At the rev-vdW-DF2 level, Rh_Mo in Mo<sub>3</sub>Si(110) (Si-terminated, site depth 0.6 Å) shows a height of Rh above the clean surface's top atoms of -0.59 Å, a displacement of Rh from the lattice site of 0.21 Å, a distance from Rh to the nearest Si of 2.51 Å, a distance from Rh to the nearest Mo of 2.64 Å, a Bader charge of Rh of -0.55 e and a largest displacement of a host atom of 0.06 Å.